First-principles data

Compound; Space group; System; Method; Remark; Substitution energy [eV]
HgO; P3221; Ni substituting for Hg, 1 in 12; r2SCAN; doubtful: it includes the strain energy of another functional's geometry; -0.42
monoclinic MgZn2Te3; P2_1; Al dopant on a Zn site (site 1 of 2), 1 in 8; SevenNet-l3i5 (machine-learned potential); -; 0.08
trigonal AlNbCN; P3m1; Cl dopant on a C site, 1 in 9; SevenNet-l3i5 (machine-learned potential); -; -0.29
CuBC4N4; P-43m; Cl substituting for Cu, 1 in 4; PBEsol; -; 3.00
rhombohedral In3Se4; R-3m; Sr dopant on an In site (3-fold site), 1 in 12; HSE06+D3(BJ); doubtful; -2.48
Al; I4/mmm; Au substituting for Al, 1 in 36; r2SCAN+SOC; doubtful: it includes the strain energy of another functional's geometry; -0.51
orthorhombic Cu2ZnGeS2Te2; Fmm2; Bi dopant on a Ge site, 1 in 4; BEEF-vdW; doubtful: it includes the strain energy of another functional's geometry; 0.26
monoclinic Ca6Al2O; C2/m; S dopant on an O site, 1 in 4; r2SCAN+D3(BJ); -; 2.55
chalcopyrite ZnSnP2; I-42d; Cu substituting for Sn, 1 in 8; SevenNet-0+D3(BJ) (machine-learned potential); -; 2.12
Ir3RhAl4; I4/mmm; Ge substituting for Al, 1 in 16; HSE06; -; 2.62
InGa3TeSe3; P3m1; Sb substituting for Se (site 2 of 3), 1 in 12; LDA; doubtful: it includes the strain energy of another functional's geometry; 1.41
monoclinic Ge8SSe5Te2; Pm; Bi dopant on a Te site (site 2 of 2), 1 in 4; HSE06; doubtful: it includes the strain energy of another functional's geometry; 1.59
tetragonal SrLa2S2F4; I4/mmm; Bi dopant on a S site, 1 in 8; HSE06; -; 5.01
PbO; I4/m; Bi substituting for Pb, 1 in 12; HSE06; doubtful: it includes the strain energy of another functional's geometry; 1.24
InAlAs2; Amm2; Sn substituting for In (8-fold site), 1 in 12; MACE-MPA-0 (machine-learned potential); -; -0.35
reidite (zirconium silicate); -; Au dopant on a Zr site, 1 in 8; PBEsol; -; 13.69
tetragonal Ti3Ir4In; P4/mmm; Cd dopant on an In site, 1 in 4; r2SCAN+SOC; -; 0.48
orthorhombic La3ZnO6; Cmc2_1; Al dopant on a Zn site, 1 in 4; PET-OMAD-S (machine-learned potential); -; -6.42
LaPtSn2; P21/m; Bi substituting for Sn (site 1 of 3), 1 in 16; optB88-vdW; -; 0.37
orthorhombic W3MoS2Te6; Pmm2; Nb dopant on a W site (site 3 of 3), 1 in 6; r2SCAN+rVV10; -; -1.12
cubic AgCu4Bi; F-43m; Pt dopant on an Ag site, 1 in 4; rev-vdW-DF2; doubtful; -0.04
rhombohedral Sb10Se3; R-3m; S dopant on a Se site (6-fold site), 1 in 12; r2SCAN+D3(BJ); -; -0.01
cubic WAl12; Im-3; vanadium dopant on a W site, 1 in 4; PBEsol; doubtful; 0.04
cubic CaSnF6; Fm-3m; In dopant on a Sn site, 1 in 4; PBEsol; -; 3.92